[r2SCAN] Mn1 Nb2 Si2 (100) surface (P4/mbm, no. 127), film 6.3 angstroms in thickness (remark: not the ground state): net magnetic moment = 0.42 μB/atom
[PBEsol] Ag2CdSnTe3Se (Cm): formation energy = -0.18 eV/atom
[PBEsol] Ag2 Ga3 Rh1 Y3 (P-62m, no. 189): formation energy = -0.61 eV/atom
[PBEsol+SOC] IrRh4, (110) film, about 8 Å thick ({210} on the underlying cubic axes): density of states within about 0.2 eV of the Fermi level = 1.428 states/eV per atom
[PBEsol] TaFe2Al (P4/mmm), Si substituting for Al, 1 in 8 (remark: doubtful): net spin moment of the cell = 0.215 μB, largest spin moment on one atom = 0.017 μB
[TM] Ba3 Ca1 (110) surface (P4/mmm, no. 123), film 6.8 angstroms in thickness: density of states within about 0.2 eV of the Fermi level = 1.621 states/eV per atom
[BEEF-vdW] Ta8Sn (I4/mmm) (remark: doubtful: it includes the strain energy of another functional's geometry): formation energy = 0.02 eV/atom
[r2SCAN+rVV10] Co1 I1 N2 O2 (Pnma, no. 62), S incorporated on the N sublattice (S_N) (site 1 of 2), 1 in every 16 substituted (remark: doubtful: it includes the strain energy of another functional's geometry): substitution energy = 0.00 eV
[r2SCAN] In3 N6 Sc2 Y1 (Pmmm, no. 47), As incorporated on the N sublattice (As_N) (next to 4 In and 2 Sc), 1 in every 24 substituted: substitution energy = 2.83 eV
[PET-OMat-S (machine-learned potential)] Ca1 Pb4 S5 (Immm, no. 71) (remark: without LO-TO splitting): highest zone-center phonon frequency = 238 cm-1
[MS-B86bl] D0a NbPt3 (100) surface, film 6.8 angstroms in thickness: work function = 5.02 eV
[r2SCAN] Li4 Nb4 O1 S7 (Cm, no. 8): volume = 15.1 Å³/atom
[PBEsol] BeZnSn2As4 (I-42m), neutral Zn vacancy, 32-atom cell, from the pure elements: formation energy = 2.32 eV
[PBEsol] Ni3AuBi8 (R-3): bulk modulus = 81 GPa
[HSE06] In1 Mg2 Ni3 (P63/mmc, no. 194): density of states within about 0.4 eV of the Fermi level = 0.431 states/eV per atom
[PET-OMat-S (machine-learned potential)] As2 Ba8 N4 P1 Sb1 Zn4 (Cm, no. 8): transverse speed of sound in a polycrystal = 2.093 km/s, elastic Debye temperature = 229.8 K
[PBEsol] Ga1 Pd1 (001) surface (P213, no. 198), film 7.3 angstroms in thickness: surface energy = 1.30 J/m2
[HSE12s] MgIrRhAl (F-43m), neutral Al-on-Rh antisite, 32-atom cell: density of states within about 0.4 eV of the Fermi level = 0.178 states/eV per atom
[r2SCAN+D3(BJ)] ZrS2Br2 (P-1): formation energy = -1.54 eV/atom
[MN15] Sc3VO7 (C2221), Mo substituting for V, 1 in 4 (remark: doubtful): theoretical widest gap near the Fermi level = 3.275 eV
[HISS] Mo2 S1 Se2 Te1 (Cm, no. 8), isolated sheet, 1 ML (remark: doubtful): ionization energy = 5.89 eV
[PBEsol] In2TeS4 (I4/m), (100) surface, 7.3 Å film: theoretical band gap = 1.70 eV
[AM05] Ge2 Ni4 Si2 Ti3 (C2/m, no. 12), Au incorporated on the Ni sublattice (Au_Ni), 1 in every 12 substituted (remark: doubtful: it includes the strain energy of another functional's geometry): substitution energy = 1.70 eV
[vdW-DF-cx] Al (I4/mmm, no. 139): density of states within about 0.4 eV of the Fermi level = 0.390 states/eV per atom